According to r2SCAN, Hf3Rh2Au3 [P-62m] has a single-crystal elastic constant C11 of 269 GPa, a single-crystal elastic constant C12 of 130 GPa, a single-crystal elastic constant C13 of 122 GPa, a single-crystal elastic constant C33 of 218 GPa and a single-crystal elastic constant C44 of 65.8 GPa.
At the r2SCAN level, NaScS2 [R-3m] shows a Pugh's ratio B/G of 1.47, a longitudinal acoustic velocity of 6.31 km s⁻¹, a S-wave velocity V_S of 3.77 km s⁻¹, an average sound speed v_avg of 4.17 km s⁻¹, a Debye characteristic temperature of 457 K and a minimum lattice contribution to the thermal conductivity of 1.0 W/(m K).
At the r²SCAN+rVV10 level, Sn5Te7 [P-3m1] shows a reflectivity at 450 nm of 54 %, a reflectivity at 550 nm of 50 %, a reflectivity at 633 nm of 44 % and a reflectivity at 650 nm of 45 %.
According to r2SCAN, FeSc3La [Pm-3m] has a spectral position of the reflectivity minimum of 420 nm and a reflectance at the dip minimum of 53 %.
According to r²SCAN+rVV10, YKFr2Cl6 [Fm-3m] has a cell volume per atom of 34.3 Å^3/atom.
According to r2SCAN, RhPd4Cu5 [P4/mmm] has an electric field gradient V_zz at Rh of -1.17 ×10²¹ V/m² and a (V_xx − V_yy)/V_zz at the Rh site of 0.00.
According to r²SCAN with spin–orbit coupling, Mg5GeBr12 [C2/m] has a magnitude of the valence-band spin splitting of 0.00 meV, a spin-splitting coefficient α_VB of 0.00 eV Å, a spin-splitting energy ΔE (CB) of 0.00 meV and a k-linear conduction-band spin-splitting coefficient of 0.00 eV Å.
At the r2SCAN level, V2Ba2Te2O11 [P2_1/m] shows a hydrostatic pressure coefficient of the energy gap of -26.4 meV/GPa, a calculated hydrostatic deformation potential of the gap (dE_g/dlnV) of 1.19 eV, a calculated V(∂E_g^dir/∂V) of 1.03 eV and a bulk modulus −V(∂P/∂V) of 44.9 GPa.
According to r2SCAN, Al4Ir3Mn [Pmmm] has an electric field gradient V_zz at Mn of -3.94 ×10²¹ V/m², a (V_xx − V_yy)/V_zz at the Mn site of 0.06, a magnitude of e²qQ/h at the Mn site of 31.5 MHz and a position of the highest-frequency peak in the manganese NQR spectrum of 9.44 MHz.
According to r²SCAN+U, NbFeMg2O6 [R3] has an average partial charge on magnesium by Bader partitioning of 1.76 e, an average partial charge on iron by Bader partitioning of 1.93 e, an average partial charge on niobium by Bader partitioning of 2.85 e and an average partial charge on oxygen by Bader partitioning of -1.38 e.
At the HSE06 level, NaSbH2Cl8 [C2/m] shows a calculated E_gap of 3.42 eV.
According to r²SCAN+rVV10, antiperovskite Sr3PN [Pm-3m] has a formation energy from the elements of -1.02 eV atom⁻¹.
According to r²SCAN+rVV10, AgNaRb2Cl5 [Cmc2_1] has a 4p-projected electron count per Rb site in the occupied bands of 6.0, a barycentre of the filled part of the Rb 4p band referenced to the valence band edge E_v of -8.95 eV, a 4d-projected electron count per Ag site in the occupied bands of 9.5, a barycentre of the filled part of the Ag 4d band referenced to the valence band edge E_v of -3.00 eV, a 3p-projected electron count per Cl site in the occupied bands of 5.7 and a barycentre of the filled part of the Cl 3p band referenced to the valence band edge E_v of -1.66 eV.
At the r2SCAN level, Al4Zn3AuCa2 [P-4m2] shows a L* (CIELAB colour) of 79, a redness (a*) of -3, a b* value of 1 and a CIELAB chroma of 3.
At the r2SCAN level, La3Ir2Ga9 [Immm] shows a reflectivity at 450 nm of 53 %, a reflectivity at 550 nm of 56 %, a reflectivity at 633 nm of 57 % and a reflectivity at 650 nm of 58 %.
At the r2SCAN level, InLaBa [P4/nmm] shows an electric field gradient V_zz at Ba of -1.01 ×10²¹ V/m², a (V_xx − V_yy)/V_zz at the Ba site of 0.13, a magnitude of e²qQ/h at the Ba site of 5.74 MHz, a position of the highest-frequency peak in the barium NQR spectrum of 2.88 MHz, an electric field gradient V_zz at La of 9.70 ×10²¹ V/m² and a (V_xx − V_yy)/V_zz at the La site of 0.00.
According to r2SCAN, Ba2HfTcO6 [Fm-3m] has a 2p-projected electron count per O site in the occupied bands of 5.1 and a barycentre of the filled part of the O 2p band referenced to the valence band edge E_v of -3.60 eV.
According to r2SCAN, NiSc2P2 [P6_3/mmc] has a Sc 3d partial density of states at the Fermi level per eV per Sc atom of 0.54, a Ni 3d partial density of states at the Fermi level per eV per Ni atom of 0.32 and a P 3p partial density of states at the Fermi level per eV per P atom of 0.084.
According to r²SCAN+U+rVV10, MnThI6 [P-31m] has a minimum Mn–I interatomic distance of 2.94 Å and a minimum Th–I interatomic distance of 3.07 Å.
According to HSE06, Ac2AuP2O [C2/m] has a calculated E_gap of 0.36 eV.
At the r2SCAN level, ZnPtPdTi [I-4m2] shows a single-crystal elastic constant C11 of 232 GPa, a single-crystal elastic constant C12 of 177 GPa, a single-crystal elastic constant C13 of 158 GPa, a single-crystal elastic constant C33 of 280 GPa, a single-crystal elastic constant C44 of 91.0 GPa and a single-crystal elastic constant C66 of 130 GPa.
At the r2SCAN level, Sn2Ni9Ge [P4/mmm] (remark: metallic, and in good metals electrons carry most of the heat) shows a Pugh's ratio B/G of 2.20, a longitudinal acoustic velocity of 5.70 km s⁻¹, a S-wave velocity V_S of 3.03 km s⁻¹, an average sound speed v_avg of 3.39 km s⁻¹, a Debye characteristic temperature of 440 K and a minimum lattice contribution to the thermal conductivity of 1.2 W/(m K).
At the r2SCAN level, La2Cu3ZnAl4 [P-4m2] shows a K_0 of 87 GPa.
At the r2SCAN level, Mn4Co8Ga3Al [R-3m] shows a magnetic moment of 0.00 μ_B/atom.
According to r²SCAN+rVV10, PtC4O2N2H10Cl2 [P-1] has an electric field gradient V_zz at N of 8.36 ×10²¹ V/m², a (V_xx − V_yy)/V_zz at the N site of 0.43, a magnitude of e²qQ/h at the N site of 4.13 MHz, a position of the highest-frequency peak in the nitrogen NQR spectrum of 3.55 MHz, an electric field gradient V_zz at O of 21.7 ×10²¹ V/m² and a (V_xx − V_yy)/V_zz at the O site of 0.73.
According to r²SCAN shifted to the HSE06 gap, Pt4SeS3 [P-4m2] has an ordinary index n_o at 589 nm (E ⊥ c) of 3.49 and a n_c(589 nm) of 4.50.
According to r²SCAN+U, Sn2CrBa3O9 [C2/m] has a Pugh's ratio B/G of 1.53, a longitudinal acoustic velocity of 6.59 km s⁻¹, a S-wave velocity V_S of 3.90 km s⁻¹, an average sound speed v_avg of 4.32 km s⁻¹, a Debye characteristic temperature of 541 K and a minimum lattice contribution to the thermal conductivity of 1.4 W/(m K).
At the r²SCAN+rVV10 level, Al2GaCsCl8 [R-3] shows a splitting of the top two valence bands of 0.98 eV.
According to r2SCAN, Al2AgPd2Sc [P-3m1] has a spectral position of the reflectivity minimum of 440 nm and a reflectance at the dip minimum of 40 %.
At the r2SCAN level, RuZrCa2O6 [P2_1/c] shows a single-crystal elastic constant C44 of 80.4 GPa, a single-crystal elastic constant C55 of 66.3 GPa, a single-crystal elastic constant C66 of 102 GPa, a single-crystal elastic constant C15 of 3.7 GPa, a single-crystal elastic constant C25 of -9.1 GPa and a single-crystal elastic constant C35 of 9.3 GPa.
At the r2SCAN level, ScTi3Rh4 [P4/mmm] shows a ħω_p of 4.92 eV, an rms band velocity at the Fermi level of 3.84 ×10⁵ m/s, a ρ_0 × λ of 8.37 ×10⁻¹⁶ Ω m², a minimum plasma frequency of 4.23 eV, a maximum Drude plasma frequency of 6.08 eV and a ρ_0λ along the best axis of 5.44 ×10⁻¹⁶ Ω m².
According to r2SCAN, Rb2UO2F4 [C2/m] has an electron effective mass along the c axis of 30 m_e.